We ran DFT-r2SCAN on rutile GeO2 (P42/mnm) with a 2.08% Zr fraction on the Ge sublattice (7.5×10²⁰ cm⁻³) (periodic array of neutral dopants, at the undoped r2SCAN lattice, no spin-orbit coupling) (remark: not checked against measurements) and found that its mean energy of the third-lowest Zr d level in the conduction band (above the valence band edge) is 5.54 eV, its bottom of the third-lowest Zr d level in the conduction band (above the valence band edge) is 5.41 eV, its top of the third-lowest Zr d level in the conduction band (above the valence band edge) is 5.74 eV, its filling of the third-lowest Zr d level in the conduction band is 0.0 % and its share on Zr of the third-lowest Zr d level in the conduction band is 68 %.